First-principles data

Within r²SCAN, ordered CrTiHf0.5Zr0.5N3 in C2 is found to have a magnetic moment per atom of 0.37 μB/atom. the MoSnSrO6(11-20) surface in P312 (10.7 Å film) was studied in GGA-PBE, where its VBM depth below vacuum equals 6.89 eV. In substituting for Si in fluorite-type CoSi2 in Fm-3m (1 in 16) was studied in GGA-PBEsol, where its unit-cell edge length a equals 5.371 angstrom, its mean dopant–neighbour distance over the 4 closest atoms equals 2.440 angstrom and its per-atom volume change ΔV/V_0 equals 3.384 %. ordered AlSb0.75As0.25 in P-43m was studied in GGA-PBEsol, where its longitudinal wave velocity of the polycrystalline aggregate equals 4.897 km/s, its transverse acoustic velocity v_T in polycrystalline form equals 2.738 km/s and its θ_D^el equals 300.1 K.